## gaseous LiF, name: lithium fluoride
ωB97M-V//ωB97X-D3(BJ) results
proportion of Li 2s character in the extra electron's orbital in the optimised anion structure: 70 %
fraction of the relaxed anion's excess-electron orbital outside the occupied free-atom shells: 29 %
√⟨r²⟩ of the excess-electron orbital at the anion's equilibrium structure: 3.7 Å